1. (110)-oriented InLaMgSr surface (F-43m, No. 216), slab thickness = 11.2 Å: PBEsol work function Φ 3.18 eV
2. (110)-oriented IrMnMoSi surface (F-43m, No. 216), slab thickness = 4.2 Å: PBEsol (remark: doubtful) surface energy γ 2.46 J/m^2
3. (101)-oriented NiTa4P surface (P4/mcc, No. 124), slab thickness = 3.8 Å: MACE-MPA-0 (machine-learned potential) surface energy γ 2.27 J/m^2
4. (100)-oriented OsCuSr2O6 surface (I4/m, No. 87), slab thickness = 10.7 Å: r2SCAN largest atomic spin magnetic moment 0.946 μ_B
5. Ni3IrSe8 (P-3m1, No. 164), two-dimensional crystal, 2-layer-thick film: MS-PBEl electronic DOS in a window of about ±0.2 eV centered on the Fermi energy 0.352 states/eV per atom
6. GaIn3P3As (Amm2, No. 38), point defect Hg_Ga, site fraction 1/4: LDA calculated HOMO-LUMO energy gap ΔEHL 0.000 eV
7. Sn8AuAg (C222, No. 21): r2SCAN formation energy from the elements 0.08 eV/atom
8. (001)-oriented AlFeGe surface (P4/nmm, No. 129), slab thickness = 5.5 Å: r2SCAN+rVV10 calculated E_gap 0.00 eV
9. NbTaCSe2 (Cm, No. 8): HSE06+D3(BJ) calculated E_gap 0.00 eV
10. A15 AuTa3 (Pm-3n, No. 223), point defect Pt_Ta, site fraction 1/24: r2SCAN electronic DOS in a window of about ±0.4 eV centered on the Fermi energy 0.931 states/eV per atom
11. PdYAs2 (C2/m, No. 12), point defect H_i×, 32-atom cell, μi = μi(pure element): LDA (remark: doubtful: it includes the strain energy of another functional's geometry) E_f 0.16 eV
12. Al5NP4 (I-4, No. 82): HSE06 calculated E_gap 2.21 eV
13. VBiO3 (Pnma), (100) surface, 5.6 Å film: r2SCAN VBM depth below vacuum 3.83 eV
14. (010)-oriented Ti2Ga2O7 surface (P2_1/c, No. 14), slab thickness = 9.8 Å: HSE06 average nearest-neighbor distance ⟨dNN⟩ 1.821 Å, separation of the film's two opposite outermost atomic planes 8.889 Å, minimum distance between any two atoms 1.726 Å
15. AgPt2Y5 (I4/mcm, No. 140), point defect v_Pt×, simulation box of 32 atoms: HSEsol electronic DOS in a window of about ±0.4 eV centered on the Fermi energy 0.857 states/eV per atom
16. (010)-oriented GaZnAgTe3 surface (Cm, No. 8), slab thickness = 4.3 Å: HSE12 calculated minimum direct energy gap 2.834 eV